Calculated properties

[r2SCAN+rVV10 with HSE06 band edges] orthorhombic HTeO3 (#33), N dopant on an O site, site 4a at 0.23 0.0 0.68: no-phonon line energy for electron trapping by the defect in charge state 0 = 2.89 eV, relaxation energy E_rel (electron capture, initial charge 0) = 1.14 eV, average phonon energy ⟨ħω⟩ for electron trapping at a defect of charge 0 = 108 meV, classical energy barrier to non-radiative electron capture by the defect in charge state 0 = 0.68 eV, photoluminescence peak energy for radiative recombination of a conduction-band electron with the defect in charge state 0 = 1.76 eV, 300 K emission peak width (FWHM) for capture of a CBM electron by the 0 charge state = 0.84 eV
[r2SCAN with HSE06 band edges] 2H-aluminum nitride, B dopant on a N site: 0–0 transition energy for hole capture starting from charge state -1 = 3.01 eV, Franck-Condon shift d_FC for capture of a hole by a center of charge -1 = 0.73 eV, average phonon energy for hole capture in charge state -1 = 73 meV, lower bound to the Huang-Rhys S factor for hole capture at a centre in charge state -1 = 10.1, classical activation barrier to radiationless hole capture at a centre of charge -1 = 1.76 eV, luminescence peak if a centre of charge -1 captures a hole radiatively = 2.28 eV
[r2SCAN+rVV10 with HSE06 band edges] MgCd4Se5 (I-4), interstitial Se: no-phonon line energy for electron trapping by the defect in charge state +1 = 1.59 eV, relaxation energy E_rel (electron capture, initial charge +1) = 0.28 eV, average phonon energy ⟨ħω⟩ for electron trapping at a defect of charge +1 = 25 meV, lower bound to the Huang-Rhys S factor for electron capture at a centre in charge state +1 = 11.3, classical energy barrier to non-radiative electron capture by the defect in charge state +1 = 1.50 eV, photoluminescence peak energy for radiative recombination of a conduction-band electron with the defect in charge state +1 = 1.31 eV
[r2SCAN with HSE06 band edges] tetragonal CaAu2O4 (#88), Co dopant on a Ca site: no-phonon line energy for electron trapping by the defect in charge state +1 = 2.28 eV, relaxation energy E_rel (electron capture, initial charge +1) = 0.26 eV, average phonon energy ⟨ħω⟩ for electron trapping at a defect of charge +1 = 45 meV, lower bound to the Huang-Rhys S factor for electron capture at a centre in charge state +1 = 5.9, classical energy barrier to non-radiative electron capture by the defect in charge state +1 = 3.87 eV, photoluminescence peak energy for radiative recombination of a conduction-band electron with the defect in charge state +1 = 2.02 eV
[HSE06] cation-ordered rock salt lithium orthoniobate, Nb-on-Li antisite: 0–0 transition energy for hole capture starting from charge state +3 = 3.02 eV, Franck-Condon shift d_FC for capture of a hole by a center of charge +3 = 1.30 eV, average phonon energy for hole capture in charge state +3 = 69 meV, lower bound to the Huang-Rhys S factor for hole capture at a centre in charge state +3 = 19.0, classical activation barrier to radiationless hole capture at a centre of charge +3 = 0.56 eV, luminescence peak if a centre of charge +3 captures a hole radiatively = 1.71 eV
[r2SCAN+rVV10 with HSE06 band edges] triclinic barium hexafluoroantimonate (#2), H at an interstitial site: 0–0 transition energy for hole capture starting from charge state 0 = 5.28 eV, Franck-Condon shift d_FC for capture of a hole by a center of charge 0 = 2.23 eV, average phonon energy for hole capture in charge state 0 = 55 meV, lower bound to the Huang-Rhys S factor for hole capture at a centre in charge state 0 = 40.8, classical activation barrier to radiationless hole capture at a centre of charge 0 = 1.05 eV, luminescence peak if a centre of charge 0 captures a hole radiatively = 3.05 eV
[r2SCAN+rVV10 with HSE06 band edges] tetragonal ordered Mg0.75Cd0.25Te (#115), Te-on-Cd antisite: 0–0 transition energy for hole capture starting from charge state -1 = 1.71 eV, Franck-Condon shift d_FC for capture of a hole by a center of charge -1 = 0.89 eV, average phonon energy for hole capture in charge state -1 = 11 meV, lower bound to the Huang-Rhys S factor for hole capture at a centre in charge state -1 = 83.6, classical activation barrier to radiationless hole capture at a centre of charge -1 = 0.19 eV, luminescence peak if a centre of charge -1 captures a hole radiatively = 0.81 eV
[r2SCAN with HSE06 band edges] orthorhombic BeGeN2 (#33), Be-on-Ge antisite (remark: further charges may be stable): no-phonon line energy for electron trapping by the defect in charge state -1 = 3.46 eV, relaxation energy E_rel (electron capture, initial charge -1) = 1.01 eV, average phonon energy ⟨ħω⟩ for electron trapping at a defect of charge -1 = 70 meV, lower bound to the Huang-Rhys S factor for electron capture at a centre in charge state -1 = 14.5, classical energy barrier to non-radiative electron capture by the defect in charge state -1 = 1.49 eV, photoluminescence peak energy for radiative recombination of a conduction-band electron with the defect in charge state -1 = 2.45 eV